polar o-phase Hf₀.₅Zr₀.₅O₂ (Pca21, No. 29) with Se at an anion-site fraction of 6.25%, stress-free, one quasi-random Hf16Zr16O60Se4 cell, single domain, axis 1 the long one and 3 along the polarization as counted from fluorite
functional: HSE
remark: not checked against measurements
elastic constant C11: 305 GPa
elastic constant C22: 309 GPa
elastic constant C33: 325 GPa
elastic constant C23: 120 GPa
elastic constant C13: 91 GPa
elastic constant C12: 145 GPa

polar orthorhombic (Pca21) Hf0.5Zr0.5O2 with Al on 9.38% of the cation sites and V on 9.38% of the cation sites, stress-free, one quasi-random Hf13Zr13Al3V3O64 cell, single domain, axis 1 the long one and 3 along the polarization as counted from fluorite
functional: r²SCAN+rVV10
remark: not checked against measurements
elastic constant C11: 198 GPa
elastic constant C22: 329 GPa
elastic constant C33: 359 GPa
elastic constant C23: 129 GPa
elastic constant C13: 68 GPa
elastic constant C12: 75 GPa

wurtzite GaN co-doped with Sr (8.33% of cation sites) and Hf (8.33% of cation sites), stress-free, one quasi-random Ga40Sr4Hf4N48 cell, single domain
functional: LDA
remark: not checked against measurements
elastic constant C11: 289 GPa
elastic constant C12: 133 GPa
elastic constant C13: 108 GPa
elastic constant C33: 299 GPa
elastic constant C44: 76 GPa

polar orthorhombic (Pca21) HfO₂ with Y on 3.12% of the cation sites and F on 1.56% of the anion sites, stress-free, one quasi-random Hf31YO63F cell, single domain, axis 1 the long one and 3 along the polarization as counted from fluorite
functional: HSE
remark: not checked against measurements
elastic constant C11: 375 GPa
elastic constant C22: 417 GPa
elastic constant C33: 409 GPa
elastic constant C23: 133 GPa
elastic constant C13: 106 GPa
elastic constant C12: 143 GPa

polar orthorhombic (Pca21) HfO2 with Ba on 6.25% of the cation sites and compensating vacancies on 3.12% of the O sites, (001) film at -2% biaxial strain, one quasi-random Hf30Ba2O62 cell, single domain, axis 1 the long one and 3 along the polarization as counted from fluorite
functional: r²SCAN+rVV10
remark: not checked against measurements
elastic constant C11: 424 GPa
elastic constant C22: 345 GPa
elastic constant C33: 375 GPa
elastic constant C23: 131 GPa
elastic constant C13: 131 GPa
elastic constant C12: 176 GPa

orthorhombic Pca2_1 HfO₂ with Y and Ge on 12.5% and 6.25% of the cation sites and compensating V_O on 3.12% of the O sites, stress-free, one quasi-random Hf26Y4Ge2O62 cell, single domain, axis 1 the long one and 3 along the polarization as counted from fluorite
functional: LDA
remark: not checked against measurements
elastic constant C11: 354 GPa
elastic constant C22: 383 GPa
elastic constant C33: 352 GPa
elastic constant C23: 125 GPa
elastic constant C13: 104 GPa
elastic constant C12: 141 GPa

wurtzite GaN co-doped with Ca (16.7% of cation sites) and Zr (16.7% of cation sites), (0001) film at 0% biaxial strain, one quasi-random Ga32Ca8Zr8N48 cell, single domain
functional: GGA-PBEsol
remark: not checked against measurements
elastic constant C11: 231 GPa
elastic constant C12: 119 GPa
elastic constant C13: 108 GPa
elastic constant C33: 204 GPa
elastic constant C44: 61 GPa

polar orthorhombic (Pca21) HfO2 with Lu on 6.25% of the cation sites and compensating vacancies on 1.56% of the O sites, (001) film at +2% biaxial strain, one quasi-random Hf30Lu2O63 cell, single domain, axis 1 the long one and 3 along the polarization as counted from fluorite
functional: GGA-PBEsol
remark: not checked against measurements
elastic constant C11: 262 GPa
elastic constant C22: 355 GPa
elastic constant C33: 345 GPa
elastic constant C23: 109 GPa
elastic constant C13: 79 GPa
elastic constant C12: 85 GPa